r2SCAN ΔSCF on HSE06 geometries run on epitaxial Al0.25Ga0.75N on GaN(0001) with no misfit strain relaxation, N atom (bonded to 4 Ga at 1.94 to 1.98 Å; 5.1 Å from the defect's centre; 1.6 Å into the GaN from the interface at the Ga face (0001) of GaN) at an N vacancy (charge +1; 3.5 Å into the Al0.25Ga0.75N from the interface at the Ga face (0001) of GaN) in a stack (remark: atoms' shifts narrowly missed their lab check; one small model of the interface; the alloy is an ordered stand-in) finished: core-level N 1s binding-energy shift (relative to the same atom without the defect) = 0.34 eV
r2SCAN ΔSCF on HSE06 geometries run on Si3N4 on the polar faces of Al0.25Ga0.75N, N atom (bonded to 3 Si at 1.64 to 1.70 Å; 4.6 Å from the defect's centre; 3.7 Å into the amorphous Si3N4 from the interface at the N face (000-1) of Al0.25Ga0.75N) at an N vacancy (charge +1; 0.8 Å into the Al0.25Ga0.75N from the interface at the N face (000-1) of Al0.25Ga0.75N) in a stack (remark: atoms' shifts narrowly missed their lab check; one small model of the interface; includes this model's interface dipole) finished: core-level N 1s binding-energy shift (relative to the mean line inside the Al0.25Ga0.75N without the defect) = 0.05 eV
PBEsol ΔSCF on r2SCAN+rVV10 geometries run on hydroxylated monoclinic HfO2(-111) surface (2.3 terminal OH/nm², 2.3 bridging OH/nm²), N atom (in C2CoNO3; bonded to O and Co) of the adsorbed product of the step Co(CO)3(NO) → Co(CO)2(NO)* + CO, at a coverage of 0.76/nm² (remark: not checked against measurements; the product may have lower forms; less sure, as electrons probably drifted into a level that the hole pulls down) finished: core-level N 1s binding-energy shift (relative to N bonded to O and Co in gaseous Co(CO)3(NO)) = -1.88 eV
PBEsol ΔSCF on r2SCAN+rVV10 geometries run on Al2O3 (amorphous, 7.2 surface OH per nm²), N atom (bonded to 2 H and C, and to Al of the surface; donating an H bond to O) of intact adsorbed (3-aminopropyl)triethoxysilane, at a coverage of 0.45/nm² (remark: not checked against measurements; one small patch, and a learned potential made the glass; the surface is metastable, as it has a lower form) finished: core-level N 1s binding-energy shift (relative to N bonded to 2 H and C in gaseous APTES) = 0.59 eV
PBEsol ΔSCF on r2SCAN+rVV10 geometries run on silicon (100) surface in the 2×1 reconstruction with one hydrogen atom bonded to each dimer atom, N atom (in a molecule with no bond to the surface; bonded to 2 C and Ta; N-C 1.44 to 1.45 Å, N-Ta 2.04 Å; one of 4 alike) of intact adsorbed Ta(NMe2)5, at a coverage of 0.85/nm² (remark: not checked against measurements) finished: core-level N 1s binding-energy shift (relative to N bonded to 2 C and Ta in gaseous Ta(NMe2)5, a mean over 4 such atoms) = -0.86 eV
HSE06 ΔSCF on r2SCAN geometries run on wurtzite GaN (P63mc), Cd on Ga's site next to Ge on Ga's site, charge 0, atom: N with 1 Ge at 1.83 Å, 2 Ga at 1.93 to 1.94 Å and 1 Cd at 2.22 Å, 1.8 Å from the defect (remark: such values missed their lab check) finished: core-level N 1s binding-energy shift (relative to the perfect crystal) = 0.01 eV
PBEsol ΔSCF on r2SCAN+rVV10 geometries run on α-cristobalite SiO2(101) with 4.9 single silanols per nm², N atom (in C6H18N3Ta; bonded to 2 C and Ta; one of 3 alike) of the adsorbed product of the step O-Ta(NMe2)4* + H → O-Ta(NMe2)3* + HNMe2 (earlier: Ta(NMe2)5 binds at O-H and loses NMe2 as HNMe2), coverage 0.61 per nm² (remark: not checked against measurements; the product may have lower forms) finished: core-level N 1s binding-energy shift (relative to N bonded to 2 C and Ta in gaseous Ta(NMe2)5, a mean over 5 such atoms) = 0.87 eV
r2SCAN ΔSCF on r2SCAN+rVV10 geometries run on hydroxylated monoclinic ZrO2(001), with 7.5 bridging OH per nm², N atom (in C6H18HfN3; bonded to 2 C and Hf, and to Zr of the surface) of the adsorbed product of the step O-H* + Hf(NMe2)4 → O-Hf(NMe2)3* + HNMe2, coverage 0.93 per nm² (remark: not checked against measurements; the product may have lower forms) finished: core-level N 1s binding-energy shift (relative to N bonded to 2 C and Hf in gaseous Hf(NMe2)4) = -0.14 eV, initial-state part of the N 1s shift (relative to N bonded to 2 C and Hf in gaseous Hf(NMe2)4) = 0.92 eV, final-state (screening) part of the N 1s shift (relative to N bonded to 2 C and Hf in gaseous Hf(NMe2)4) = -1.06 eV
PBEsol ΔSCF on r2SCAN geometries run on sinoite (Si2N2O), O(N)–Al(Si) pair, charge 0, atom: N with 2 Si at 1.69 Å and 1 Al at 1.80 Å, 1.8 Å from the defect (remark: such values missed their lab check) finished: core-level N 1s binding-energy shift (relative to the perfect crystal) = -0.70 eV
HSE06 ΔSCF on r2SCAN+rVV10 geometries run on AlN(10-10), with one NH2 on each top Al and one H on each top N, N atom (bonded to 2 C and Hf) of intact adsorbed Hf(NMe2)4, coverage 1.08 per nm² (remark: not checked against measurements) finished: core-level N 1s binding-energy shift (relative to N bonded to 2 C and Hf in gaseous Hf(NMe2)4) = -1.75 eV
PBEsol ΔSCF on r2SCAN+rVV10 geometries run on hydroxylated (010) surface of β-Ga2O3 with OH densities of 5.8 nm⁻² (terminal) and 5.8 nm⁻² (bridging), N atom (in C6H18N3Ti; bonded to 2 C and Ti; one of 2 alike) of the adsorbed product of the step O-H* + Ti(NMe2)4 → O-Ti(NMe2)3* + HNMe2, at a coverage of 0.73/nm² (remark: not checked against measurements; the product may have lower forms) finished: core-level N 1s binding-energy shift (relative to N bonded to 2 C and Ti in gaseous Ti(NMe2)4) = -0.19 eV
r2SCAN ΔSCF on r2SCAN+rVV10 geometries run on bare Cu(100), N atom (in FN; bonded to F, and to 4 Cu of the surface) of reacted NF3 (split into FN (on Cu) and 2 × F (on Cu)), coverage 0.99 per nm² (remark: not checked against measurements; other products may be lower) finished: core-level N 1s binding-energy shift (relative to N bonded to 3 F in gaseous NF3, after adding the adsorbate-free surface's work function) = -11.35 eV, initial-state part of the N 1s shift (relative to N bonded to 3 F in gaseous NF3, after adding the adsorbate-free surface's work function) = -5.72 eV, final-state (screening) part of the N 1s shift (relative to N bonded to 3 F in gaseous NF3, after adding the adsorbate-free surface's work function) = -5.63 eV